DFT results

| Crystal | Space group | System | Method | Remark | l = 1 component of the spin population in the atom's PAW sphere [electrons] |
|---|---|---|---|---|---|
| alpha-quartz SiO2 | P3221 | Mg on Si's site next to interstitial Na, charge 0, spin 1/2, about C1 symmetry, nucleus: O with 2 Si at 1.62 Å, 2.6 Å from the atom with the most spin | HSE | - | 0.028 |
| HfZrO4 | Pc | F on O's site next to Y on Zr's site, polar orthorhombic phase, Hf and Zr in alternate (001) planes, charge +1, spin 1/2, on the O site with 1 Hf and 2 Zr at a mean 2.11 Å, about C1 symmetry, nucleus: O with 2 Hf at 2.09 to 2.13 Å and 1 Zr at 2.19 Å, 2.7 Å from the atom with the most spin | HSE | a lower, rearranged state exists | 0.040 |
| α-aluminum(III) oxide | R-3c | substitutional cobalt impurity at the aluminum site, charge -2, spin 1, about C3 symmetry, nucleus: O with 3 Al at 1.78 to 1.90 Å and 1 Co at 2.18 Å, 2.18 Å from the atom with the most spin, mean of 3 alike | HSE | - | 0.017 |
| monoclinic zirconium(IV) oxide | - | substitutional magnesium impurity at the zirconium site complexed with a substitutional germanium impurity at the zirconium site, charge -1, spin 1/2, about C1 symmetry, nucleus: O with 3 Zr at 2.12 to 2.16 Å and 1 O at 2.14 Å, 2.14 Å from the atom with the most spin | HSE | this charge is never the stable one | 0.344 |
| monoclinic gallium sesquioxide | - | substitutional nitrogen impurity at the oxygen site complexed with a substitutional iron impurity at the gallium site, charge +1, spin 5/2, on the Ga site with 6 O at a mean 2.00 Å and the O site with 3 Ga at a mean 1.87 Å, about Cs symmetry, nucleus: N with 1 O at 1.51 Å, 2 Ga at 1.96 Å and 1 Fe at 2.09 Å, part of the defect, 2.09 Å from the atom with the most spin | HSE | - | 0.066 |
| w-aluminium nitride | - | substitutional beryllium impurity at the aluminum site complexed with a substitutional beryllium impurity at the aluminum site, charge -1, spin 1/2, about Cs symmetry, nucleus: N with 1 Be at 1.77 Å and 2 Al at 1.88 Å, with the most spin | HSE | - | 0.492 |
| cubic boron nitride | F-43m | substitutional manganese impurity at the boron site, charge -1, spin 5/2, about Td symmetry, nucleus: N with 4 B at 1.56 to 1.59 Å, 3.0 Å from the atom with the most spin, mean of 12 alike | HSE | - | 0.004 |
| hafnon (hafnium(IV) silicate) | - | substitutional antimony impurity at the hafnium site, charge 0, spin 1/2, about D2d symmetry, nucleus: O with 1 Si at 1.62 Å, 1 Hf at 2.11 Å and 1 Sb at 2.31 Å, 2.31 Å from the atom with the most spin, mean of 4 alike | HSE | this charge is never the stable one | 0.043 |
| baddeleyite-type hafnium(IV) oxide | - | copper interstitial complexed with a substitutional barium impurity at the hafnium site, charge 0, spin 1/2, about C1 symmetry, nucleus: O with 1 Cu at 1.91 Å, 2 Hf at 2.11 to 2.13 Å and 1 Ba at 2.55 Å, 1.91 Å from the atom with the most spin | HSE | - | 0.078 |
| wurtzite zinc monoxide | P6_3mc | substitutional sodium impurity at the zinc site complexed with a substitutional silver impurity at the zinc site, charge -1, spin 1/2, about Cs symmetry, nucleus: O with 2 Zn at 1.92 Å, 1 Ag at 2.02 Å and 1 Na at 2.25 Å, 2.02 Å from the atom with the most spin | HSE | sensitive to the k-mesh | 0.241 |